DFT results

PbGe3 [R3m] by DFT-LDA -> lowest optical phonon at the zone centre (negative if imaginary) 30.55 cm⁻¹
CdZn5S4Se2 [P3m1], +3.38% shear strain between [11-20] and [1-100] by r²SCAN+D4 -> calculated smallest direct gap 1.255 eV
tetragonal MoNi [P4/nmm, #129] by r2SCAN meta-GGA -> volume 13 Å³/atom
hexagonal TiNbAl [P6₃/mmc, #194] by PET-MAD-S 1.6 (machine-learned potential) -> bulk modulus 134 GPa